{"formula": "Si(001)-supported HfO2/SiO2 containing La dopants", "case": "Si dangling bond (backed by three Si) (charge -1; 0.4 Å into the Si from the Si/SiO2 interface at the channel's lower face; nearest its centre are Si at 0.0 Å, Si at 2.3 Å and Si at 2.4 Å) in a stack", "xc": "PBEsol on HSE06 geometries", "remark": "atoms' shifts narrowly missed their lab check; one small model of the interface", "defect-induced Si 2p core-level binding-energy shift without final-state effects, for an individual atom 0.0 Å from the defect centre [eV]": -0.87, "defect-induced Si 2p core-level binding-energy shift without final-state effects, for an individual atom 2.3 Å from the defect centre [eV]": -0.35, "initial-state Si 2p core-level shift (CLS) in binding energy due to the defect for a single atom at 2.4 Å from its centre (lower in value of 2 inequivalent sites there) [eV]": -0.49, "defect-induced Si 2p BE shift without final-state effects (one atom 2.4 Å from the defect center, higher signed value of the 2 site types there) [eV]": -0.40, "defect-induced O 1s core-level binding-energy shift without final-state effects, for an individual atom 2.9 Å from the defect centre [eV]": -0.15, "defect-induced Si 2p core-level binding-energy shift without final-state effects, for an individual atom 3.5 Å from the defect centre [eV]": -0.12}